When a freestanding HfO2 membrane with (101) faces and 4 cation layers, derived from the polar oIII polymorph (Pca2_1) (polar axis c, 1×2 cell, with 1 × (O²⁻ added on the positive face and O²⁻ taken off on the negative face) per 73 Å² cell) is calculated with PBEsol on r2SCAN+rVV10 geometries (remark: not checked against measurements; it may have no barrier to the lower form; only metastable), the surface energy (mean of both faces) is 1.74 J/m², the energy above the bulk monoclinic (P21/c) polymorph is 1050.4 meV per cation, the per-pair energy of adding charges to the surfaces of the bare film (negative means energetically favourable) is -0.580 eV and the vacuum level of the positively polarized surface relative to the negatively polarized surface is 0.00 eV. We ran r2SCAN+rVV10 on an isolated slab with 6 metal-atom layers built from bulk antipolar Pbca ZrO2 in the (100) orientation (indexed on a 10.1 × 5.3 × 5.1 Å cell, with 1 × (O added as a peroxide) on each face per 27 Å² cell) (remark: not checked against measurements) and found that its surface energy (mean of both faces, relative to the crystal and free O2 at 0 K) is 2.15 J/m², its relative energy (references: bulk monoclinic P21/c and free O2, 0 K) is 618.7 meV per cation, its parent-crystal ΔE vs. bulk monoclinic (P21/c) is 21.0 meV per cation, its adsorption energy per O atom as peroxide, relative to the bare film and O2 (negative if favorable) is 0.049 eV, its absolute vacuum-level difference between the two surfaces is 0.00 eV and its Δ(E_vac − E_VBM) relative to the bare film (bulk VBM, mean of the two faces) is 0.04 eV. When a free-standing (110) film of 8 cation layers cut from polar orthorhombic (Pca21) Hf0.5Zr0.5O2 (polar axis c, Hf and Zr in alternate planes, with 3 HF taken up on each face per 37 Å² cell) is calculated with r2SCAN on r2SCAN+rVV10 geometries (remark: not checked against measurements), the surface energy (mean of both faces, relative to the crystal and free HF at 0 K) is -1.07 J/m², the relative energy (references: bulk monoclinic P21/c and free HF, 0 K) is -252.2 meV per cation, the parent-crystal ΔE vs. bulk monoclinic (P21/c) is 55.3 meV per cation and the reaction energy per HF taken up by the bare film (negative if exothermic) is -2.139 eV.